Relaxed structures from a DFT study of P on C's site at the C core of the 30° Shockley partial in SiC (F-43m)

They can include metastable forms and reference structures, such as a clean host or a free molecule. Learned potentials proposed many of the starting structures, and made any amorphous part.

The defect in the dipole's cell (C287PSi288, charge -1), relaxed in r2SCAN:
576
Lattice="16.4965 -15.1155 0.7512 15.6266 15.1155 -0.6638 0 0 12.3218" pbc="T T T"
C 9.611 7.234 -0.28
Si 20.347 5.353 -0.166
C 20.328 7.232 -0.169
Si 11.408 7.855 -0.193
Si 22.099 7.873 -0.224
C 11.425 9.75 -0.17
C 13.231 4.715 -0.148
C 18.579 4.718 -0.125
Si 15.01 5.341 -0.125
C 14.993 7.228 -0.133
Si 16.774 7.856 -0.127
C 16.778 9.743 -0.1
Si 13.221 10.372 -0.107
Si 18.559 10.372 -0.117
C 18.588 12.26 -0.06
Si 11.659 0.305 0.018
C 13.265 12.262 -0.035
Si 15.064 12.899 -0.013
C 9.937 -0.344 0.051
Si 9.972 -2.225 0.221
Si 20.636 -2.186 0.174
C 22.521 -5.33 0.312
C 24.322 -2.759 0.331
Si 8.245 -4.764 0.372
Si 24.316 -4.681 0.383
C 8.231 -2.903 0.371
C 6.465 -5.376 0.462
Si 4.746 -2.223 0.559
Si 26.148 -2.174 0.653
C 4.797 -0.326 0.659
Si 3.068 0.315 0.731
C 31.666 -0.321 0.85
Si 29.918 0.318 0.9
C 3.231 2.214 0.911
C 26.3 -0.286 0.956
Si 5.046 2.852 0.955
C 5.093 4.739 1.042
Si 26.523 2.894 1.138
C 26.548 4.763 1.169
Si 6.905 5.323 1.174
Si 8.71 7.874 1.234
C 8.804 2.192 1.294
C 24.752 2.348 1.257
C 10.537 4.719 1.321
Si 22.999 5.391 1.288
C 22.988 7.257 1.297
Si 10.587 2.833 1.372
Si 21.276 2.849 1.4
C 15.911 4.714 1.423
C 21.24 4.731 1.365
Si 12.323 5.341 1.375
Si 17.683 5.342 1.415
C 12.31 7.231 1.361
C 17.661 7.225 1.409
Si 14.097 7.855 1.404
Si 19.435 7.851 1.384
C 14.108 9.745 1.433
C 19.429 9.729 1.41
C 23.089 -0.309 1.489
Si 19.606 0.323 1.546
C 14.194 2.198 1.463
C 19.522 2.208 1.462
Si 15.96 2.828 1.468
Si 15.895 10.373 1.451
C 15.931 12.263 1.513
Si 17.72 12.901 1.503
C 12.556 -0.325 1.585
C 17.854 -0.315 1.576
Si 14.299 0.311 1.562
Si 9.143 0.353 1.554
Si 24.727 0.53 1.592
C 14.395 -12.902 1.695
Si 16.178 -12.27 1.674
C 16.229 -10.379 1.731
Si 18.017 -9.751 1.74
C 14.453 -5.347 1.747
Si 16.225 -4.717 1.733
C 16.181 -2.832 1.679
Si 12.62 -2.21 1.688
Si 17.948 -2.2 1.677
Si 12.693 -9.737 1.779
C 12.696 -7.858 1.795
C 18.033 -7.86 1.762
Si 14.469 -7.23 1.763
Si 19.821 -7.234 1.794
C 19.813 -5.342 1.775
Si 10.896 -4.736 1.804
Si 21.6 -4.71 1.824
C 10.869 -2.86 1.754
C 21.559 -2.821 1.759
Si 23.335 -2.158 1.782
C 23.417 -7.88 1.91
Si 9.142 -7.247 1.89
C 9.132 -5.381 1.9
C 25.221 -5.329 1.96
Si 5.574 -4.773 2.027
Si 7.372 -2.432 1.984
Si 27.026 -4.727 2.11
C 5.576 -2.904 2.075
C 27.064 -2.834 2.188
Si 28.881 -2.217 2.265
C 2.179 -0.317 2.276
Si 0.431 0.317 2.324
Si 5.504 0.393 2.261
C 29.022 -0.323 2.419
Si 27.292 0.323 2.506
C 5.905 2.238 2.517
P 7.419 -0.358 2.566
C 27.375 2.223 2.647
Si 25.665 5.384 2.731
Si 7.799 2.742 2.771
Si 23.892 2.949 2.825
C 7.805 4.668 2.754
C 23.88 4.799 2.816
Si 9.604 5.318 2.833
C 9.608 7.229 2.802
C 22.167 2.226 2.94
C 13.228 4.71 2.933
Si 20.347 5.35 2.914
C 14.99 7.225 2.947
C 20.327 7.228 2.912
Si 11.404 7.853 2.888
Si 22.1 7.862 2.859
C 11.42 9.751 2.911
Si 22.227 0.334 3.039
C 11.505 2.182 2.954
C 16.865 2.2 3.019
Si 13.278 2.822 2.983
Si 18.625 2.834 2.997
C 18.579 4.717 2.955
Si 15.008 5.338 2.956
Si 16.771 7.853 2.954
C 16.774 9.74 2.981
Si 13.216 10.371 2.975
Si 18.554 10.368 2.967
C 13.256 12.263 3.049
C 18.579 12.257 3.023
C 15.206 -0.318 3.116
C 20.491 -0.308 3.115
Si 11.673 0.29 3.128
Si 16.955 0.314 3.102
Si 15.054 12.899 3.069
C 17.048 -12.901 3.203
Si 18.846 -12.271 3.214
C 13.522 -2.841 3.233
C 18.86 -2.83 3.243
Si 15.28 -2.204 3.206
C 9.963 -0.367 3.196
Si 13.525 -12.266 3.254
C 13.568 -10.377 3.304
C 18.902 -10.378 3.28
Si 20.699 -9.754 3.333
Si 15.347 -9.748 3.28
C 15.358 -7.86 3.299
C 20.72 -7.857 3.35
Si 11.807 -7.237 3.347
Si 17.138 -7.232 3.298
C 11.794 -5.362 3.334
C 17.125 -5.345 3.282
Si 13.558 -4.722 3.286
Si 18.905 -4.717 3.299
Si 9.998 -2.246 3.311
Si 20.633 -2.192 3.26
C 10.037 -7.87 3.408
Si 22.518 -7.237 3.424
C 22.523 -5.327 3.393
C 24.331 -2.749 3.407
C 6.468 -5.387 3.546
Si 8.261 -4.801 3.488
Si 24.319 -4.678 3.463
C 8.262 -2.953 3.523
Si 4.732 -2.229 3.654
Si 26.177 -2.186 3.73
C 4.765 -0.328 3.816
C 31.645 -0.32 3.934
Si 3.041 0.316 3.867
C 26.415 -0.319 4.048
Si 29.898 0.318 3.99
Si 24.772 0.528 3.956
C 3.22 2.214 4.005
Si 5.035 2.843 4.069
C 5.089 4.732 4.139
Si 26.537 2.9 4.222
C 24.781 2.341 4.343
C 26.554 4.766 4.25
Si 6.902 5.318 4.259
Si 8.707 7.871 4.315
C 8.747 2.115 4.384
C 10.517 4.684 4.399
C 21.238 4.728 4.447
Si 22.997 5.388 4.377
C 12.302 7.219 4.441
C 22.989 7.249 4.382
C 14.197 2.197 4.543
C 19.518 2.207 4.543
Si 10.549 2.777 4.454
Si 15.962 2.828 4.547
Si 21.272 2.848 4.484
C 15.911 4.713 4.504
Si 12.31 5.324 4.455
Si 17.683 5.342 4.496
C 17.661 7.224 4.489
Si 14.092 7.848 4.484
Si 19.436 7.851 4.464
C 14.103 9.738 4.512
C 19.43 9.729 4.489
Si 15.889 10.368 4.531
C 23.198 -0.273 4.595
Si 14.315 0.31 4.645
Si 19.596 0.322 4.636
C 15.922 12.257 4.593
Si 17.705 12.898 4.587
C 12.586 -0.332 4.67
C 17.848 -0.316 4.661
Si 8.864 0.21 4.712
C 14.387 -12.902 4.777
Si 16.172 -12.269 4.756
C 16.227 -10.378 4.812
Si 18.015 -9.749 4.823
C 18.032 -7.858 4.843
Si 14.469 -7.23 4.844
C 14.454 -5.348 4.829
Si 16.225 -4.718 4.814
C 10.891 -2.877 4.839
C 16.181 -2.833 4.763
C 21.576 -2.808 4.839
Si 12.634 -2.216 4.771
Si 17.946 -2.201 4.76
Si 12.696 -9.736 4.861
C 12.697 -7.858 4.877
Si 19.821 -7.231 4.878
C 19.817 -5.338 4.857
Si 10.907 -4.752 4.887
Si 21.606 -4.703 4.905
Si 23.364 -2.14 4.87
C 23.415 -7.884 4.992
Si 9.151 -7.276 4.972
C 9.155 -5.43 4.983
C 25.218 -5.33 5.041
Si 5.579 -4.766 5.107
Si 7.35 -2.315 5.116
Si 27.023 -4.729 5.196
C 5.575 -2.898 5.157
C 27.057 -2.836 5.281
Si 28.872 -2.211 5.353
C 2.137 -0.323 5.368
Si 0.409 0.318 5.408
Si 5.689 0.287 5.4
C 28.995 -0.316 5.521
Si 27.243 0.335 5.605
C 5.94 2.179 5.601
C 7.315 -0.506 5.717
C 27.373 2.228 5.734
C 7.805 4.663 5.835
Si 25.663 5.376 5.816
Si 7.798 2.738 5.851
Si 23.897 2.905 5.895
C 23.884 4.774 5.893
Si 9.603 5.312 5.911
C 9.607 7.225 5.881
Si 22.098 7.861 5.938
C 11.504 2.178 6.028
C 22.163 2.226 6.016
C 13.226 4.708 6.011
C 18.578 4.716 6.036
Si 15.006 5.336 6.035
Si 20.346 5.349 5.995
C 14.989 7.223 6.027
C 20.326 7.227 5.992
Si 11.403 7.849 5.968
Si 16.77 7.852 6.034
C 11.421 9.745 5.991
Si 18.552 10.367 6.045
Si 22.26 0.344 6.102
C 16.864 2.2 6.101
Si 13.275 2.819 6.059
Si 18.624 2.834 6.078
C 16.772 9.738 6.061
Si 13.216 10.368 6.055
C 13.258 12.259 6.127
C 18.566 12.251 6.1
C 9.962 -0.375 6.214
C 15.205 -0.319 6.205
C 20.508 -0.302 6.179
Si 11.661 0.288 6.172
Si 16.953 0.314 6.188
Si 15.053 12.898 6.151
C 17.041 -12.9 6.286
Si 13.522 -12.266 6.339
Si 18.839 -12.267 6.302
C 13.524 -2.842 6.321
C 18.862 -2.828 6.322
Si 15.281 -2.204 6.291
Si 20.636 -2.186 6.336
C 13.567 -10.377 6.386
C 18.898 -10.376 6.364
Si 20.697 -9.758 6.422
Si 15.346 -9.747 6.363
C 15.357 -7.86 6.381
C 20.719 -7.86 6.434
Si 11.807 -7.24 6.432
Si 17.138 -7.231 6.38
C 11.796 -5.364 6.423
C 17.126 -5.344 6.363
Si 13.559 -4.723 6.372
Si 18.906 -4.715 6.38
Si 9.997 -2.255 6.376
C 10.038 -7.878 6.498
Si 22.516 -7.241 6.506
C 22.52 -5.331 6.474
Si 8.266 -4.827 6.535
Si 24.315 -4.682 6.545
C 8.283 -3.009 6.533
C 24.321 -2.76 6.492
C 6.469 -5.392 6.621
Si 4.71 -2.225 6.728
Si 26.147 -2.175 6.814
C 4.721 -0.333 6.86
Si 3.03 0.318 6.93
C 31.645 -0.322 7.019
C 26.3 -0.287 7.117
Si 29.906 0.318 7.065
C 3.223 2.213 7.082
Si 5.055 2.81 7.144
C 5.095 4.712 7.218
Si 26.523 2.892 7.302
C 26.549 4.76 7.337
Si 6.904 5.312 7.34
C 7.362 -0.517 7.438
C 24.752 2.347 7.419
Si 22.999 5.389 7.45
Si 8.708 7.869 7.395
C 8.786 2.137 7.455
Si 10.566 2.8 7.528
C 10.527 4.698 7.478
C 21.24 4.73 7.527
Si 12.315 5.33 7.535
C 12.306 7.223 7.522
C 22.989 7.253 7.459
Si 19.438 7.855 7.543
C 14.191 2.196 7.622
C 19.522 2.207 7.624
Si 15.958 2.827 7.627
Si 21.276 2.848 7.562
C 15.909 4.713 7.583
Si 17.682 5.342 7.576
C 17.662 7.225 7.569
Si 14.094 7.85 7.565
C 14.105 9.741 7.594
C 19.434 9.733 7.566
Si 15.892 10.37 7.612
C 12.549 -0.327 7.747
C 17.856 -0.316 7.741
C 23.089 -0.309 7.651
Si 9.01 0.251 7.686
Si 14.293 0.309 7.725
Si 19.607 0.323 7.709
C 15.924 12.259 7.675
Si 17.71 12.899 7.667
Si 16.171 -12.268 7.839
C 16.183 -2.833 7.845
Si 17.949 -2.2 7.841
Si 24.727 0.529 7.754
C 14.388 -12.901 7.858
C 16.226 -10.378 7.894
Si 12.692 -9.738 7.944
Si 18.013 -9.749 7.906
C 18.031 -7.858 7.924
Si 14.469 -7.231 7.927
C 14.455 -5.348 7.912
C 19.812 -5.342 7.938
Si 16.226 -4.717 7.896
C 10.877 -2.865 7.922
C 21.559 -2.821 7.921
Si 12.622 -2.211 7.852
Si 23.335 -2.158 7.944
C 12.697 -7.86 7.962
Si 19.819 -7.233 7.96
Si 10.899 -4.741 7.97
Si 21.599 -4.711 7.985
Si 7.375 -2.313 8.021
C 23.415 -7.887 8.072
Si 9.147 -7.26 8.057
C 9.143 -5.406 8.066
C 25.219 -5.332 8.121
Si 5.583 -4.756 8.18
C 5.592 -2.888 8.215
Si 27.025 -4.729 8.271
C 27.062 -2.835 8.35
Si 5.801 0.251 8.336
Si 28.878 -2.218 8.428
C 2.146 -0.323 8.444
Si 0.415 0.318 8.491
C 29.017 -0.324 8.584
Si 27.289 0.322 8.67
C 5.989 2.148 8.672
C 27.374 2.222 8.811
Si 7.824 2.738 8.927
C 7.814 4.665 8.913
Si 25.664 5.387 8.898
Si 23.892 2.951 8.988
C 23.88 4.802 8.979
Si 9.609 5.318 8.991
C 9.61 7.229 8.962
Si 11.405 7.853 9.048
Si 22.1 7.873 9.016
C 11.499 2.187 9.11
C 22.167 2.227 9.102
Si 13.274 2.821 9.14
C 13.228 4.71 9.092
C 18.58 4.718 9.115
Si 15.008 5.338 9.116
Si 20.347 5.354 9.075
C 14.992 7.226 9.107
C 20.329 7.233 9.071
Si 16.773 7.855 9.114
C 16.778 9.741 9.14
C 11.421 9.751 9.072
Si 13.217 10.371 9.137
Si 18.56 10.373 9.123
Si 22.227 0.334 9.201
C 16.863 2.2 9.18
Si 18.624 2.835 9.158
C 13.256 12.263 9.211
C 18.589 12.258 9.174
Si 15.055 12.898 9.232
C 9.868 -0.345 9.297
C 15.199 -0.319 9.279
C 20.492 -0.308 9.277
Si 11.615 0.298 9.254
Si 16.951 0.314 9.264
C 17.045 -12.9 9.366
Si 13.523 -12.266 9.418
Si 18.846 -12.271 9.379
C 18.9 -10.378 9.444
Si 15.345 -9.747 9.444
C 17.126 -5.344 9.445
C 13.518 -2.839 9.399
C 18.86 -2.829 9.405
Si 9.962 -2.224 9.447
Si 15.277 -2.203 9.37
Si 20.633 -2.192 9.421
C 13.567 -10.377 9.468
Si 20.701 -9.764 9.497
C 15.358 -7.86 9.462
C 20.721 -7.863 9.511
Si 11.806 -7.233 9.513
Si 17.137 -7.231 9.461
C 11.792 -5.357 9.503
Si 13.557 -4.72 9.451
Si 18.905 -4.715 9.461
C 10.037 -7.865 9.579
Si 22.517 -7.241 9.585
C 22.523 -5.329 9.553
Si 8.242 -4.753 9.602
Si 24.318 -4.679 9.623
C 8.227 -2.888 9.584
C 24.33 -2.75 9.569
C 6.466 -5.375 9.699
Si 4.752 -2.219 9.797
Si 26.176 -2.187 9.892
C 4.834 -0.333 9.885
Si 3.098 0.31 9.969
C 31.642 -0.322 10.101
Si 24.772 0.529 10.119
C 26.413 -0.32 10.211
Si 29.897 0.317 10.155
C 3.243 2.207 10.152
Si 5.074 2.801 10.211
C 5.102 4.709 10.288
Si 26.536 2.901 10.385
C 26.554 4.768 10.415
Si 6.908 5.315 10.416
C 8.785 2.157 10.542
C 24.781 2.342 10.505
Si 22.997 5.397 10.537
C 22.987 7.263 10.542
Si 8.709 7.872 10.475
Si 10.566 2.806 10.614
Si 21.272 2.851 10.644
C 10.53 4.704 10.561
C 21.239 4.734 10.607
Si 12.318 5.334 10.616
C 12.308 7.227 10.601
C 17.664 7.227 10.65
Si 14.097 7.853 10.644
Si 19.439 7.858 10.623
C 19.436 9.736 10.648
C 14.193 2.198 10.702
C 19.518 2.209 10.703
Si 15.96 2.828 10.707
C 15.911 4.714 10.664
Si 17.684 5.344 10.656
C 14.109 9.743 10.673
Si 15.897 10.372 10.69
Si 17.727 12.899 10.739
C 12.54 -0.324 10.812
C 17.846 -0.315 10.821
C 23.198 -0.272 10.756
Si 8.93 0.272 10.814
Si 14.29 0.311 10.796
Si 19.595 0.323 10.797
C 15.935 12.261 10.752
C 14.387 -12.902 10.939
Si 16.173 -12.269 10.917
C 16.18 -2.833 10.924
Si 12.611 -2.208 10.926
Si 17.945 -2.2 10.921
C 16.226 -10.378 10.974
Si 12.696 -9.734 11.023
Si 18.014 -9.748 10.983
C 12.698 -7.856 11.04
C 18.032 -7.857 11.004
Si 14.469 -7.229 11.006
Si 19.821 -7.23 11.036
C 14.453 -5.347 10.991
C 19.817 -5.337 11.017
Si 10.892 -4.727 11.044
Si 16.224 -4.717 10.976
C 10.857 -2.849 10.994
C 21.576 -2.807 11
Si 23.364 -2.14 11.031
Si 9.14 -7.239 11.13
C 9.129 -5.37 11.131
Si 21.606 -4.703 11.065
C 7.354 -0.459 11.098
C 23.417 -7.885 11.151
C 25.219 -5.329 11.201
Si 7.35 -2.238 11.16
Si 5.583 -4.747 11.263
C 5.588 -2.884 11.308
Si 27.024 -4.728 11.356
C 27.059 -2.835 11.443
Si 28.874 -2.211 11.515
C 2.182 -0.321 11.498
Si 5.797 0.283 11.465
Si 0.438 0.316 11.556
C 28.996 -0.316 11.684
Si 27.245 0.335 11.768
C 5.97 2.183 11.766
C 27.375 2.228 11.895
Si 7.815 2.753 12.002
C 7.813 4.676 11.996
Si 25.66 5.387 11.974
Si 23.897 2.909 12.056
C 23.884 4.78 12.053
Si 9.61 5.325 12.071
C 11.511 2.194 12.193
C 22.163 2.228 12.176
Si 13.282 2.827 12.222
Si 18.624 2.835 12.239
C 20.508 -0.302 12.339
Si 16.947 0.314 12.343
Si 22.26 0.346 12.263
C 16.863 2.201 12.261
C 17.052 -12.902 12.44
Si 18.851 -12.272 12.447
Si 15.274 -2.203 12.448
C 15.194 -0.318 12.357
Si 13.524 -12.266 12.5
C 13.568 -10.377 12.547
C 18.903 -10.378 12.519
Si 15.347 -9.748 12.523
C 15.359 -7.86 12.541
Si 17.139 -7.231 12.54
C 17.127 -5.344 12.524
Si 13.554 -4.72 12.528
Si 18.906 -4.715 12.539
C 13.514 -2.837 12.474
C 18.863 -2.827 12.482
Si 20.702 -9.756 12.565
C 20.72 -7.859 12.586
Si 11.804 -7.231 12.589
C 11.787 -5.355 12.576
C 10.031 -7.858 12.652
Si 22.517 -7.239 12.663
